DFT results

| Compound | Symmetry | System | Theory | Remark | Result |
|---|---|---|---|---|---|
| diamond cubic Si | No. 227 | zinc interstitial defect (Zn_i), +1 charge state, S = 1/2, nearly tetrahedral (Td) symmetry | DD-PBE0 on HSE06 geometries | probably depends on the cell's size | total spin population on the Si atoms 0.82 electrons; total spin population on the Zn atoms 0.18 electrons |
| HF + Si(OH)3(NHSi(OH)3) → Si(OH)3(NH2) + SiF(OH)3 (in water) | - | 1 M undissociated species in pure water, implicit solvent only | r²SCAN-D4/SMD//B3LYP-D4 | checked against only a few measurements; the continuum hydrates HF too weakly | Gibbs free energy of reaction at 25 °C -78.8 kJ/mol |